Computed values

## SiBr$_{2}$I on the Sc/Si-terminated ScSi(010) surface (c < a < b setting)
rev-vdW-DF2 results
remark: some starts fell apart, so it may be short-lived
q$_{ads}$ (Bader): -1.05 e
ΔΦ upon adsorption (1 adsorbate per 1.16 nm²): 1.09 eV
highest adsorbate normal-mode frequency (harmonic approximation): 339 cm-1

## normal Si–Si bond carrying an added Cl atom close to the Si(001)/Si$_{4}$O$_{5}$N$_{2}$ interface, 1.0 Å from interface 1 on the Si side
r2SCAN results
remark: one site in one model; not checked against measurements
energy required to remove Cl as a free atom with E$_{F}$ at the top of the Si valence band: 2.38 eV

## Ni$_{3}$Al in Pm$\bar{3}$m, Cl$_{i}$ migration, p(HCl) = p(H$_{2}$) = 1 bar, assuming a dilute solution and no compound formation
r2SCAN + harmonic transition-state theory results
remark: not checked against measurements; run without spin, though r2SCAN would give the crystal moments; the small cell strains the interstitial, raising its energy; the small cell strains the saddle, raising its energy
log₁₀[Φ/(atoms m⁻¹ s⁻¹)] at 100 °C: -67.0
log₁₀[Φ/(atoms m⁻¹ s⁻¹)] at 400 °C: -29.3
log₁₀[Φ/(atoms m⁻¹ s⁻¹)] at 800 °C: -11.7

## near-interfacial V_Ge center in a GeO$_{2}$-on-Ge(001) stack, Ge side of interface 1, 2.1 Å in, site bound to 4 Ge
TASK results
remark: one site in one model; one charge is only metastable; the defect moves or rebonds away from this site; includes a wider rearrangement of the stack; not converged with the cell's size; the same calculation in HSE06 missed its lab check
ε(-2/-3) − E$_{VBM}$, Ge: 1.39 eV

## first transition state for Si-N bond cleavage in the silicon nitride cluster model Si(OH)$_{3}$-NH$_{2}$ by HF in water, 2 further explicit waters, etchant at 1 mol/L, associative path; at this point: Si-F forms
ωB97M-V/SMD//B3LYP-D4 results
Wiberg bond order (WBO) of the silicon–nitrogen bond to the leaving group: 0.53
IAO partial charge of the central Si: 1.91 e
IAO charge on the leaving N: -0.78 e
Wiberg index of the developing Si···F bond: 0.12

## the reaction 10 HfCp2Cl2(g) + 2 Si2Cl6(g) + 57/2 H2(g) → Hf5Si4(s) + 5 HfCl4(g) + 85/2 C2H2(g) + 15 CH4(g) + 12 HCl(g)
optB88-vdW//rev-vdW-DF2 results
remark: this method missed its lab check, putting depositions too far uphill
ΔE$_{el}$ for the reaction: 96.65 eV
reaction Gibbs energy at 200 °C with all gaseous species at partial pressures of 1 bar: 64.98 eV
reaction Gibbs energy at 300 °C with all gaseous species at partial pressures of 1 bar: 58.57 eV
reaction Gibbs energy at 400 °C with all gaseous species at partial pressures of 1 bar: 52.22 eV

## hydrogenated amorphous silicon carbide (SiC:H) with 42% H (modelled as Si40C44H60), reaction Si-C + HCl → Si-Cl + H-C of one molecule with one Si-C bond, at one 1.95 Å bond picked as typical, with the attacked Si bonded to 1 H and 3 C, and the leaving C to 4 Si at angles of 108°, 109° and 110° to the bond
rev-vdW-DF2 on r2SCAN+rVV10 geometries results
remark: the same calculation in r2SCAN+rVV10 missed its lab check on reaction energies; the glass is a bond-switching model
Δ$_{r}$E relative to the infinitely separated molecule and glass, negative if exoergic: -0.07 eV

## SiH3SiH2 adsorbed on Mo(321) precovered with 3.6 N(CH3)2 per nm², 1.11 nm² cell
optB88-vdW//rev-vdW-DF2 results
remark: the same calculation in rev-vdW-DF2 missed its lab check on clean surfaces; an adsorbed state may be short-lived
formation energy with SiH$_{4}$(g) and H$_{2}$(g) as reference states: -0.64 eV

## amorphous InZnO_x (In/Zn = 1/3), O atom (bonded to 3 In; to 3 In and 1 Zn without the defect; 3.95 Å from the defect) at interstitial H (charge -1; as a hydroxyl; nearest metals Zn at 2.5 Å, Zn at 2.6 Å, Zn at 2.7 Å, Zn at 2.7 Å and Zn at 2.8 Å)
r2SCAN results
remark: not checked against measurements; a learned potential made the glass; it may ionize in a larger cell; metals trap two of the electrons, and in HSE06 such forms are almost never as stable as charge +1; includes a lasting rearrangement of the glass; without the cell's charged background, about 0.2 eV higher per unit of positive charge; with the core hole its sign may differ
O 1s binding energy shift in the initial-state approximation, relative to the O mean in the pristine film: -0.83 eV
O 1s binding energy shift without final-state effects, relative to the same atom in the absence of the defect: -0.36 eV

## baddeleyite-type HfO$_{2}$, Sn–O defect pair (Sn$_{Hf}$–O$_{i}$), charge +1, spin 1/2, about C1 symmetry, nucleus: O with 3 Hf at 2.03 to 2.11 Å, 4.65 Å from the atom with the most spin
r2SCAN on HSE06 geometries results
oxygen-17 quadrupole coupling constant (QCC): -0.64 MHz
atomic spin population (Voronoi partitioning): 0.021 electrons

## homogeneous gas reaction in which Rh(CH$_{2}$CHCH$_{2}$)(CO)$_{2}$ oxidatively adds SiH$_{4}$ to afford RhH(CH$_{2}$CHCH$_{2}$)(SiH$_{3}$)(CO)$_{2}$
ωB97X-D3(BJ) results
partial charge on the product's rhodium atom (Hirshfeld scheme): 0.23 e

## diamond cubic Si in Fd$\bar{3}$m, S–Sb defect pair (S$_{Si}$–Sb$_{Si}$), spin magnetic moments of 0 and 1 μB in charge states +1 and 0, respectively
r2SCAN results
remark: it has rearranged away from the named sites; depends on the cell's size; such energies were too low in their lab check
vertical optical transition energy for electron ionization at q = 0: 0.08 eV
vertical PL energy, valence band hole captured by the defect at q = 0: 0.69 eV
E$_{opt}$ (vertical), hole photoionization to the valence band from charge +1: 0.74 eV